Computed values

## a-HfO<sub>2</sub> slab with 6.7 surface OH per nm², HfCl4 adsorbed on a full inhibitor layer of pivalic acid (bound by tBuCOOH + OH* → C5H9O2* + H2O; 3.3 per nm²), in-plane cell area 1.19 nm²
rev-vdW-DF2//r2SCAN+rVV10 results
remark: not checked against measurements; it binds more strongly between the inhibitors; one patch of a glass that a learned potential made
molecular adsorption energy (negative if bound): -0.36 eV